{"formula": "substitutional P on an In site near the HfO2/InP(001) interface with In-terminated InP", "case": "3.6 Å into the InP from interface 1, the upper cation-terminated (001) face of InP against HfO2, at a site bonded to 4 P", "xc": "HISS", "remark": "one site in one model; a metastable level in HSE06; includes a wider rearrangement of the stack; its depth differs with its charge; the same calculation in HSE06 missed its lab check", "Et − Ev (+2/+1), InP [eV]": 1.38, "Et − Ev (+1/0), InP [eV]": 1.04}